Crystal & Space group & System & Method & Result \\
\hline
SnGeSb$_{4}$Te$_{8}$ & C2/m & nanosheet, 2L & rev-vdW-DF2 & electron affinity χ 4.45 eV \\
WMo & Cmmm & (100) surface, 9.4 Å film & PBEsol & average nearest-neighbor distance 2.642 Å; height difference between the highest and lowest nuclei in the film 7.565 Å; closest atom–atom distance 2.610 Å \\